DFT results

When the decomposition of adsorbed CH2C(CH)N to adsorbed CH2C(C)N and adsorbed H on the silicon-terminated (10-11) face of hexagonal MoSi2 is calculated with rev-vdW-DF2 (remark: this method missed its lab check; the surface itself rearranges; the barrier may be far too high, as the path may not begin at the reactant's lowest pose), the reaction barrier measured from the adsorbed reactant is 0.93 eV.

When hydrogen transfer to the surface (H$_{2}$O* → OH* + H*) on Si-terminated CoSi$_{2}$(111) with an initial Si adatom density of 16.1 nm⁻² (surface cell area 1.12 nm²) is calculated with RPBE//rev-vdW-DF2, the reaction barrier measured from the adsorbed reactant is 0.49 eV, the reverse barrier referenced to the products adsorbed separately is 1.60 eV and the saddle-point energy with respect to the gaseous reactant is 0.54 eV.

We ran rev-vdW-DF2 on CHC(O)O(ads) → CO$_{2}$(ads) + CH(ads) on Rh(111) (remark: this method missed its lab check) and found that its reaction barrier measured from the adsorbed reactant is 0.37 eV.

We ran RPBE//rev-vdW-DF2 on SiHCl$_{3}$* dissociation to SiCl$_{3}$* + H* on Ni-terminated δ-Ni$_{2}$Si(100) (cell axes ordered b < a < c) (remark: it probably has a faster way to split) and found that its reaction barrier measured from the adsorbed reactant is 0.06 eV and its saddle-point energy with respect to the gaseous reactant is -0.56 eV.

When Cl loss from adsorbed MoO(NH)Cl$_{3}$ to give MoO(NH)Cl$_{2}$* and Cl* on β-Mo$_{2}$N(001) with Mo/N termination is calculated with r2SCAN+rVV10//rev-vdW-DF2 (remark: the same calculation in rev-vdW-DF2 missed its lab check), the reaction barrier measured from the adsorbed reactant is 0.06 eV.

When CH$_{3}$N(C)CH(ads) → CH$_{3}$NC(ads) + CH(ads) on Ni(111) is calculated with rev-vdW-DF2 (remark: this method missed its lab check), the reaction barrier measured from the adsorbed reactant is 0.42 eV.

We ran optB88-vdW//rev-vdW-DF2 on the elementary step CoO(acac)* → CoO* + acac* over the Co(0001) slab (acac: acetylacetonate) (remark: the same calculation in rev-vdW-DF2 missed its lab check; the saddle has no imaginary mode on a rigid slab) and found that its reaction barrier measured from the adsorbed reactant is 0.90 eV.

We ran RPBE//rev-vdW-DF2 on the reaction Sc(CH3NC(CH3)NCH2)(Me-amd)* → Sc(Me-amd)* + CH3NC(CH3)NCH2* on Sc/Si-terminated ScSi(010) (axes c < a < b) (Me-amd: N,N'-dimethylacetamidinate) (remark: the program warned about an electronic state) and found that its reaction barrier measured from the adsorbed reactant is 2.08 eV.

When the reaction CoH* → Co* + H* on Al/Co-terminated CoAl(110) is calculated with optB88-vdW//rev-vdW-DF2 (remark: the same calculation in rev-vdW-DF2 missed its lab check), the reaction barrier measured from the adsorbed reactant is 0.03 eV.

When the decomposition of surface-bound MoOCl$_{4}$ to surface-bound MoOCl$_{3}$ and Cl on Mo(110) with 7.1 coadsorbed CH$_{3}$ per nm² (surface cell area 1.12 nm²) is calculated with RPBE//rev-vdW-DF2 (remark: the layer rearranges into a higher form than its reference, and a lower one may exist; the barrier may be too high, as the path starts above the reactants' lowest state), the reaction barrier measured from the adsorbed reactant is 0.93 eV.

When the surface reaction CH$_{2}$NH_ads → CH$_{2}$_ads + NH_ads at the Co/Si-terminated (100) surface of CoSi is calculated with RPBE//rev-vdW-DF2, the reaction barrier measured from the adsorbed reactant is 1.34 eV and the saddle-point energy with respect to the gaseous reactant is 0.11 eV.

When the surface reaction CHCCHCHCHCHO_ads → CHCCHCCHCHO_ads + H_ads on single-crystal Ru(0001) is calculated with rev-vdW-DF2 (remark: this method missed its lab check), the reaction barrier measured from the adsorbed reactant is 0.37 eV.